Calculations on a Ga atom (bonded to 5 O; 3.97 Å from the defect) at interstitial H (charge -1; as a hydroxyl; nearest metals Ga at 2.6 Å, In at 2.7 Å, Ga at 2.8 Å, Ga at 2.9 Å and Ga at 3.2 Å) in amorphous In-Ga-O with In:Ga = 1:5 with HSE06 on r2SCAN geometries (remark: such values missed their lab check; a learned potential made the glass; metals trap two of the electrons, and in HSE06 such forms are almost never as stable as charge +1; includes a lasting rearrangement of the glass; the sign means little, as η is near 1) yield a ⁷¹Ga C_Q of -22.4 MHz.